Computed values

DD-RSH-CAM run on Na2BeGeSe3S [P1], +1.5% biaxial strain in the (001) plane, other dimensions held finished: theoretical energy band gap = 3.75 eV
r2SCAN+D3(BJ)-ATM run on As3 Ga3 In1 N1 [Pm] finished: theoretical energy band gap = 0.00 eV
GW (G0W0 from HSE06) run on Al3GaO4 [P1], +1.2% uniaxial strain along [001] finished: theoretical energy band gap = 4.44 eV
MS-PBEl run on Al1 Hf1 Ti6 [P-6m2] finished: theoretical energy band gap = 0.00 eV
rSCAN run on Nb1 Ru1 Ta2 [Fm-3m] finished: theoretical energy band gap = 0.00 eV
DFT-HSE06 run on Se3 Te1 Zn4 [R3m] finished: theoretical energy band gap = 1.49 eV
optPBE-vdW run on As2 Bi1 Sb1 [R3m], -1% uniaxial deformation along [1-100] finished: theoretical energy band gap = 0.00 eV
SCAN run on NbPt3 [P63/mmc], on the lattice of NbIr3 finished: theoretical energy band gap = 0.00 eV
DD-RSH-CAM run on Br1 Co1 O6 Sr1 [P312], uniaxial ε_[0001] = +1%, ε⊥ = 0 finished: theoretical energy band gap = 4.66 eV
SCAN+rVV10 run on RbNaS [P-6m2] finished: theoretical energy band gap = 2.30 eV
DD-r2SCANH run on Bi1 Mg1 P1 Si1 [I212121] finished: theoretical energy band gap = 1.00 eV
DD-r2SCANH run on As3 B4 P1 [Cm] finished: theoretical energy band gap = 1.80 eV